{"formula": "hydroxylated monoclinic ZrO2(001), with 7.5 bridging OH per nm²", "case": "band of the bend of OH bonded to two Zr (mixed with the symmetric Zr-O stretch of OH bonded to two Zr; antisymmetric Zr-O stretch of OH bonded to two Zr; the 4th highest in wavenumber of 4 such; one mode per cell) at the reacting site before the step O-H* + SiMe3(NMe2) → O-SiMe3* + HNMe2, 1.1 nm² cell", "xc": "rev-vdW-DF2", "remark": "not checked against measurements; less sure, as it couples to atoms that were held", "infrared intensity (per cell, field normal to the surface) [km/mol]": 2.5}
{"formula": "solid Eu(C2H12B2N)3(thf) (C2H12B2N has SMILES [BH3-][N+]([BH3-])(C)C)", "case": "molecular crystal, space group Pca21, 8 formula units per primitive cell, an ordered model of a disordered crystal", "xc": "r²SCAN+rVV10//rev-vdW-DF2", "remark": "the same calculation in rev-vdW-DF2 missed its lab check on differences between like compounds", "static sublimation energy (no vibrations) [kJ/mol]": 134.6, "sublimation enthalpy at 298 K (estimated as the static energy minus 2RT) [kJ/mol]": 129.7}
{"formula": "near-interface O vacancy in HfSiO4/Si(001)", "case": "1.2 Å into amorphous HfSiO4 from interface 2, the lower Si(001) face against HfSiO4, site bonded to 1 Hf + 1 Si", "xc": "HSE06", "remark": "one site in one model", "net spin moment (charge state 0) [μB]": 0.00, "shortest distance across the vacancy, Si-Hf (charge state 0) [Å]": 3.11}
{"formula": "reaction Hf(NH2)CpCl2* → Hf(NH2)CpCl* + Cl* on Hf/N-terminated HfN(100)", "xc": "rev-vdW-DF2", "remark": "this method missed its lab check", "activation barrier from the adsorbed reactant [eV]": 0.31}
{"formula": "reaction Ir(MeCp)(cod)* → Ir(MeCp)* + cod* on Ir(111) precovered with 5.6 NH per nm²", "case": "1.61 nm² cell, cod: 1,5-cyclooctadiene", "xc": "harmonic transition-state theory on RPBE//rev-vdW-DF2", "remark": "the layer has a lower arrangement that the search missed; the search may have missed a lower arrangement of the layer; the path may rise further; only an estimate, as no saddle converged; may be too fast, as any rise to the separated fragments isn't counted", "log10 of the reaction probability per collision from the gas (300 °C, if the layer doesn't block it)": -29.7}
{"formula": "4H-silicon carbide", "case": "P_Si-Cl_C, 4H polytype, charge -1, spin 1/2, on the hexagonal site of C and the quasi-cubic site of Si, about C1 symmetry, nucleus: Si with 3 C at 1.83 to 1.84 Å and 1 Cl at 2.41 Å, with the most spin", "xc": "HSE06", "net spin on the atom (in its Voronoi cell) [electrons]": 0.299, "net s spin on the atom (in its PAW sphere) [electrons]": 0.012, "net p spin on the atom (in its PAW sphere) [electrons]": 0.117, "net d spin on the atom (in its PAW sphere) [electrons]": 0.018}
{"formula": "amorphous oxide of In and Zn in the atomic ratio 1:3", "case": "In atom (neighbours O at 2.11, 2.15 and 2.26 Å; H at 1.84 and 1.87 Å; nearest metal In at 3.18 Å; 1.74 Å from the defect) at an O vacancy holding two H (charge 0; as two H on metals; the missing O was bonded to 3 In and 1 Zn; nearest metals In at 1.7 Å, Zn at 2.3 Å, In at 2.4 Å, In at 2.7 Å and In at 3.6 Å)", "xc": "HSE06 on r²SCAN geometries", "remark": "such values missed their lab check, which had only other elements; a learned potential made the glass", "quadrupole coupling C_Q of ¹¹⁵In [MHz]": 243, "field-gradient asymmetry η": 0.66}
{"formula": "monoclinic HfO2", "sg": "P21/c", "case": "Sn on Hf's site next to Ta on Hf's site, net spin 0 μB at charge +1 and 1 μB at charge 0, in a metastable form at charge 0", "xc": "HSE06", "remark": "one charge is never the lowest (negative U)", "transition level above valence band (+1/0) [eV]": 4.62, "transition level below conduction band (+1/0) [eV]": 1.10}
{"formula": "reaction IrCl(CO)3* → Ir(CO)3* + Cl* on Si-terminated IrSi(011) (axes b < a < c) precovered with 10.2 H per nm²", "case": "periodic surface cell of 1.57 square nanometres", "xc": "harmonic transition-state theory on optB88-vdW//rev-vdW-DF2", "remark": "the same calculation in rev-vdW-DF2 missed its lab check on clean surfaces' barriers; the layer rearranges into a higher form than its reference, and a lower one may exist; may be too fast, as any rise to the separated fragments isn't counted", "log10 of the forward rate constant in s⁻¹ (200 °C)": 4.8, "log10 of the forward rate constant in s⁻¹ (300 °C)": 5.9, "log10 of the forward rate constant in s⁻¹ (400 °C)": 6.6}
{"formula": "saddle point for acidic hydrolysis of the Sc-O bond in Sc(OH)2(H2O)-OSc(OH)2(H2O), a cluster model of Sc2O3, by H3O⁺ in water", "case": "3 further explicit waters, etchant at 1 mol/L, hydrolysis; at this point: Sc-O breaks", "xc": "B3LYP-D4/C-PCM", "magnitude of the imaginary frequency [cm-1]": 80}
{"formula": "gaseous GeH(OMe)", "case": "name: hydrido(methoxo)germanium", "xc": "G0W0@ωB97X-D3(BJ)//ωB97X-D3(BJ)", "remark": "not checked against measurements", "binding energy of occupied level 7 (counted from the highest, with levels of like energy grouped) [eV]": 22.4, "binding energy of occupied level 8 (counted from the highest, with levels of like energy grouped) [eV]": 30.7}
{"formula": "amorphous oxide with a metal composition of In:Ga:Zn = 2:3:1", "case": "Ga atom (bonded to 5 O; 3.71 Å from the defect) at interstitial H (charge -1; as H on metal; nearest metals Ga at 1.6 Å, In at 1.9 Å, Ga at 2.9 Å, In at 3.3 Å and Ga at 3.4 Å)", "xc": "r2SCAN", "remark": "such values missed their lab check; a learned potential made the glass; usually not the lowest form at this charge; includes a lasting rearrangement of the glass", "quadrupole coupling C_Q of ⁷¹Ga [MHz]": -10.5, "field-gradient asymmetry η": 0.58}
{"formula": "alpha-alumina", "sg": "R-3c", "case": "Zn_Al-N_O, charge +1, spin 1/2, about C1 symmetry, nucleus: Al with 5 O at 1.85 to 1.96 Å and 1 N at 1.94 Å, 1.94 Å from the atom with the most spin", "xc": "r²SCAN on HSE06 geometries", "remark": "this charge is never the stable one", "quadrupole coupling eQVzz/h of ²⁷Al [MHz]": -4.69, "net spin on the atom (in its Voronoi cell) [electrons]": 0.000}
{"formula": "pristine Ru(0001)", "case": "band of the Ru-C stretch of CH3 bonded to Al and Ru (mixed with the Al-C stretch of CH3 bonded to Al and Ru; one mode per cell) at the reacting site after the step AlMe3 → AlMe2* + Me*, slab model with a cell area of 1.0 nm²", "xc": "rev-vdW-DF2", "remark": "such values missed their lab check in r2SCAN+rVV10; the product may have lower forms", "harmonic wavenumber [cm-1]": 393}
{"formula": "β-Ga2O3", "sg": "C2/m", "case": "Ge on Ga's site next to In on Ga's site, charge +1, on the Ga site with 4 O at 1.84 to 1.87 Å and the Ga site with 6 O at 1.94 to 2.07 Å", "xc": "r2SCAN", "Bader charge of O (mean over 2 atoms 3.0 Å from the defect's centre) [e]": -1.30, "Bader charge of O (one atom 3.2 Å from the defect's centre) [e]": -1.29, "Bader charge of O (one atom 3.3 Å from the defect's centre) [e]": -1.30, "Bader charge of Ga (one atom 3.7 Å from the defect's centre) [e]": 2.00, "Bader charge of O (one atom 3.7 Å from the defect's centre) [e]": -1.31, "Bader charge of Ga (one atom 4.1 Å from the defect's centre) [e]": 1.91}
{"formula": "tetragonal (P42/nmc) ZrO2 with Lu on 6.25% of the cation sites and compensating vacancies on 1.56% of the O sites", "case": "clamped to the polar phase's (001) plane at -2% biaxial strain, in its own lowest orientation, one quasi-random Zr30Lu2O63 cell", "xc": "HSE06 on r²SCAN+rVV10 geometries", "remark": "not checked against measurements", "highest filled level relative to the polar Pca21 film's (aligned at the anions) [eV]": -0.04, "lowest empty level relative to the polar Pca21 film's (aligned at the anions) [eV]": 0.65}
{"formula": "previously adsorbate-free (110) face of rutile-structure SnO2 loaded with 4.7 HBr per square nanometer", "case": "reaction HBr(g) → HBr(surface, split or whole), in-plane supercell area: 1.29 nm2", "xc": "r²SCAN+rVV10", "remark": "not checked against measurements; sensitive to the slab's thickness", "mean reaction energy (from zero up to this coverage) [eV]": -2.16, "mean reaction energy (from 3.1 per nm² up to this coverage) [eV]": -1.53}
{"formula": "clean α-quartz SiO2(0001), reconstructed with Si–O–Si bridges", "case": "surface Si atom (bonded to 3 O, and to Cl of the adsorbate; 0.6 Å below the adsorbate-free surface's top heavy atom) beside the adsorbed product of the step HfCl4 → HfCl3* + Cl*, surface concentration Γ = 0.70 nm⁻²", "xc": "r²SCAN on r²SCAN+rVV10 geometries", "remark": "the product may have lower forms", "Bader charge of Si (ground state) [e]": 3.14, "Bader charge of Si (with the core hole, counting its charge) [e]": 3.19}
{"formula": "RhAl (rhodium aluminide)", "sg": "Pm-3m", "case": "point defect Ti_Rh", "xc": "optB86b-vdW on r²SCAN geometries", "remark": "not checked against measurements", "solution energy (against bulk Ti and bulk Rh) [eV]": 2.25}
{"formula": "Ti (titanium)", "sg": "P63/mmc", "case": "point defect Cl_i, in equilibrium with Cl2 at 1 bar, compound phases excluded", "xc": "r2SCAN", "remark": "not checked against measurements; beyond the dilute limit, so only a formal value", "log10 of the solubility in Cl atoms per host atom (100 °C)": 3.7, "log10 of the solubility in Cl atoms per host atom (400 °C)": -0.2, "log10 of the solubility in Cl atoms per host atom (800 °C)": -1.9}
{"formula": "reaction Ti(N(CH3)2)2Cl2* → Ti(CH3NCH2)(N(CH3)2)Cl2* + H* on Al-terminated Al3Ti(110) precovered with 7.1 CH3 per nm²", "case": "periodic surface cell of 1.4 square nanometres", "xc": "r²SCAN+rVV10//rev-vdW-DF2", "remark": "the same calculation in rev-vdW-DF2 missed its lab check on clean surfaces' barriers; an adsorbed state may be short-lived; the layer has a lower arrangement that the search missed; the program warned about an electronic state; the search may have missed a lower arrangement of the layer; the layer is metastable", "activation barrier from the adsorbed reactant [eV]": 1.94}
{"formula": "Mo (molybdenum)", "sg": "Im-3m", "case": "ordered alloy with cadmium at a site fraction x = 1/16 on the molybdenum sublattice, neutral Mo15Cd supercell, space group Pm-3m, uniaxial tension along [100], transverse stresses relaxed", "xc": "r2SCAN", "volume change (at 1% tensile strain) [%]": 0.4, "volume change (at 2.5% tensile strain) [%]": 1.0, "volume change (at 5% tensile strain) [%]": 2.1, "volume change (at 7.5% tensile strain) [%]": 3.0, "volume change (at 10% tensile strain) [%]": 3.8, "volume change (at 11.2% tensile strain) [%]": 4.0}
{"formula": "cristobalite-like germanium diselenide", "sg": "I-42d", "case": "point defect Ta_i", "xc": "DD-RSH-CAM", "remark": "a lower state may be missing; spin-orbit coupling matters here, and is left out; less sure for a partly filled d or f shell; a charge may not be stable; this method missed its lab check", "transition level above valence band (+2/+1) [eV]": 1.37, "transition level below conduction band (+2/+1) [eV]": 1.48, "transition level above valence band (+1/0) [eV]": 1.54, "transition level below conduction band (+1/0) [eV]": 1.31, "transition level above valence band (-2/-3) [eV]": 2.58, "transition level below conduction band (-2/-3) [eV]": 0.27}
{"formula": "w-aluminum nitride", "case": "point defect Li_Al, spin-3/2 defect with charge +1 in a roughly C_3v configuration", "xc": "DD-PBE0 on HSE06 geometries", "net spin on all the Al atoms [electrons]": 0.00, "net spin on all the Li atoms [electrons]": 0.13, "net spin on all the N atoms [electrons]": 2.87}
{"formula": "attack of HF2⁻, accompanied by NH4⁺, that cleaves the Ge–Si bond of GeH3-SiH3 (a molecular model of SiGe) in water", "case": "with 3 extra waters treated explicitly, 1 mol L⁻¹ preassembled etchant, direct pathway involving no adduct", "xc": "r²SCAN-D4/SMD//B3LYP-D4", "remark": "this method missed its lab check; the change with temperature is unreliable; ωB97M-V's barriers for Ge and SiGe are far above those from measured etch rates", "log10 of the Eyring rate per bond in s⁻¹ (80 °C, 1 mol/L of preassociated etchant)": -11.7}
{"formula": "surface reaction CH3F_ads → CH3_ads + F_ads on tetragonal MoSi2(110) terminated by both Mo and Si atoms", "xc": "rev-vdW-DF2", "remark": "not checked against measurements", "reaction energy (each species adsorbed separately) [eV]": -1.35}
{"formula": "WO3 (tungsten trioxide)", "sg": "P21/c", "case": "point defect Br_O, occupying the 4e lattice site, which has 2 tungsten nearest neighbours at 1.97 Å on average, with atoms exchanged with the pure elemental phases", "xc": "r²SCAN with HSE06 band edges", "remark": "not checked against measurements", "formation energy with Fermi level in mid gap [eV]": 2.26, "most stable charge with Fermi level in mid gap [e]": 1}
{"formula": "wurtzite zinc oxide", "sg": "P63mc", "case": "point defect Mg_i, charge state +2", "xc": "HSE06 (partly with r²SCAN force constants) + T-matrix", "remark": "not checked against measurements; the defect's scattering is probably a little low; a charged defect's resonance can depend on the cell's size; rough, as an atom is too loosely held to be harmonic", "lowest resonant phonon-scattering frequency (sharp or broad, from the scattering phase shifts) [THz]": 0.57}
{"formula": "reaction of GeH4 with CH3SH to form GeH3SCH3 and H2 in the gas phase", "xc": "CCSD(T)//ωB97X-D3(BJ)", "remark": "the same calculation in ωB97M-V missed its lab check on activation energies; its basis overbinds saddles with such heavy atoms, so the barrier is probably too low", "activation enthalpy at 298 K (from separated reactants, singlet path) [kJ/mol]": 221.8}
{"formula": "amorphous In-Ga oxide (In:Ga = 1:5)", "case": "O atom (bonded to 1 In and 2 Ga; 3.37 Å from the defect) at an O vacancy (charge 0; the missing O was bonded to 1 In and 2 Ga; nearest metals Ga at 1.6 Å, Ga at 2.1 Å, In at 2.2 Å, Ga at 3.0 Å and Ga at 3.3 Å)", "xc": "r2SCAN", "remark": "not checked against measurements; a learned potential made the glass; with the core hole its sign may differ", "initial-state O 1s binding-energy shift (relative to its element's mean in the defect-free film) [eV]": 0.28, "initial-state O 1s binding-energy shift (relative to the same atom without the defect) [eV]": -0.03}
{"formula": "C (carbon)", "sg": "Fd-3m", "case": "point defect In_C, N↑ − N↓ equivalent to 1 μB at q = 0 and 0 μB at q = -1", "xc": "HISS", "mass-weighted displacement ΔQ between the charge states (0/-1) [amu^½ Å]": 0.48, "largest displacement of an atom between the charge states (0/-1) [Å]": 0.04}
{"formula": "GaN(0001) surface with Cl at three-quarter coverage with respect to the top Ga layer", "case": "one impact of a neutral 25 eV Ar atom, normal incidence, aimed 0.1 Å from the highest Ga atom, on a line passing 1.78 Å from Cl 1.8 Å above the top and 1.85 Å from Cl 1.8 Å above the top, slab at 0 K, depth measured below the host's highest atom, negative above it", "xc": "r²SCAN molecular dynamics", "remark": "the total energy wasn't well conserved; one trajectory, not a mean", "kinetic energy of the projectile (at 1.2 fs) [eV]": 25.03, "kinetic energy of the projectile (at 7.1 fs) [eV]": 24.93, "kinetic energy of the projectile (at 13 fs) [eV]": 24.09, "kinetic energy of the projectile (at 19.2 fs) [eV]": 20.85, "kinetic energy of the projectile (at 26.1 fs) [eV]": 15.09, "kinetic energy of the projectile (at 34.1 fs) [eV]": 11.65}